{"formula": "Fm-3m Al(111) on P63mc CuI(11-20)", "xc": "r²SCAN+rVV10", "remark": "this method failed a lab check: work of separation", "work of interfacial separation [J m⁻²]": 0.633}
{"formula": "MgF2(100) (P4_2/mnm)/TiO2(100) (P4_2/mnm), lattice match 2", "xc": "r²SCAN+rVV10", "work of interfacial separation [J m⁻²]": 2.01, "shortest interfacial contact distance [Å]": 2.03, "interface dipole (ID) [eV]": 0.243}
{"formula": "ZnSe(100) (F-43m)/LaSF(001) (P4/nmm)", "xc": "r²SCAN+rVV10", "work of interfacial separation [J m⁻²]": 0.906, "shortest interfacial contact distance [Å]": 2.58, "interface dipole (ID) [eV]": 0.301}
{"formula": "Pt3Te4(0001) (R-3m)/CaO2H2(0001) (P-3m1)", "xc": "r²SCAN+rVV10", "remark": "this method failed a lab check: work of separation", "work of interfacial separation [J m⁻²]": 0.243}
{"formula": "LiCl(100) (Fm-3m)/SrZrO3(100) (Pm-3m)", "xc": "r²SCAN+rVV10", "work of interfacial separation [J m⁻²]": 0.856, "shortest interfacial contact distance [Å]": 1.83, "interface dipole (ID) [eV]": 2.17}
{"formula": "Cu(100) (Fm-3m)/Ni3Si(100) (Pm-3m), lattice match 2", "xc": "r²SCAN+rVV10", "work of interfacial separation [J m⁻²]": 5.10, "shortest interfacial contact distance [Å]": 2.49, "work function of the film minus that of the substrate [eV]": -0.375}
{"formula": "CuGaSe2(110) (I-42d)/YNiSb(110) (F-43m)", "xc": "r²SCAN+rVV10", "work of interfacial separation [J m⁻²]": 1.31, "shortest interfacial contact distance [Å]": 2.28, "interface dipole (ID) [eV]": 1.20}
{"formula": "ZnSe(110) (F-43m)/InS(010) (Pnnm)", "xc": "r²SCAN+rVV10", "work of interfacial separation [J m⁻²]": 0.769, "shortest interfacial contact distance [Å]": 2.26, "interface dipole (ID) [eV]": -0.996}
{"formula": "TaS2(0001) (P6_3/mmc)/InTe(111) (Fm-3m)", "xc": "r²SCAN+rVV10", "work of interfacial separation [J m⁻²]": 0.795, "shortest interfacial contact distance [Å]": 2.56, "work function of the film minus that of the substrate [eV]": 2.02}
{"formula": "KZnF3(110) (Pm-3m)/LaGaO3(100) (Pnma)", "xc": "r²SCAN+rVV10", "work of interfacial separation [J m⁻²]": 2.15, "shortest interfacial contact distance [Å]": 1.94, "interface dipole (ID) [eV]": 0.349}
{"formula": "BN(0001) (P6_3/mmc)/Mg2Sn(111) (Fm-3m)", "xc": "r²SCAN+rVV10", "work of interfacial separation [J m⁻²]": 0.377, "shortest interfacial contact distance [Å]": 2.62, "interface dipole (ID) [eV]": -1.19}
{"formula": "Ni(110) (Fm-3m)/FeB(110) (Pnma)", "xc": "r²SCAN+rVV10", "work of interfacial separation [J m⁻²]": 4.95, "shortest interfacial contact distance [Å]": 1.90, "work function of the film minus that of the substrate [eV]": -0.522}
{"formula": "Bi2Se3O10(100) (C2/c)/ZrO2(110) (Pca2_1)", "xc": "r²SCAN+rVV10", "work of interfacial separation [J m⁻²]": 0.978, "shortest interfacial contact distance [Å]": 1.72, "interface dipole (ID) [eV]": 1.26}
{"formula": "LaPd3(100) (Pm-3m)/SrS(100) (Fm-3m)", "xc": "r²SCAN+rVV10", "remark": "this method failed a lab check: work of separation", "work of interfacial separation [J m⁻²]": 1.28}
{"formula": "CdSe(10-10) (P6_3mc)/ZnAs2(100) (P2_1/c)", "xc": "r²SCAN+rVV10", "work of interfacial separation [J m⁻²]": 0.389, "shortest interfacial contact distance [Å]": 2.55, "interface dipole (ID) [eV]": 0.367}
{"formula": "Re(0001) on C-ended MoC(0001) (tungsten carbide structure)", "xc": "r²SCAN+rVV10", "work of separation (WoS) [J m⁻²]": 7.05, "work of adhesion (limited to the metal's work of cohesion) [J m⁻²]": 6.41, "contact angle θ [degrees]": 0, "interfacial distance [Å]": 1.46}